First-principles data

rev-vdW-DF2 gives solid Mg2(iPr-amd)4 (molecular crystal, space group C2/c, 2 formula units per primitive cell) a crystal density of 1.088 g/cm³ and a length of the crystallographic unique axis of 9.654 Å.
r2SCAN meta-GGA predicts that amorphous-phase Ti38B25N37 (without spin) (remark: not checked against measurements; a learned potential made the glass) has a ρ_m of 4.27 g/cm³ and a density of states at the Fermi level of 0.31 states/(eV atom).